formula  space group  functional  energy of mixing from YGaO3 and ScGaO3 in the P63cm structure [meV/atom]
Ga2ScYO6  P-3  HSE  -1.168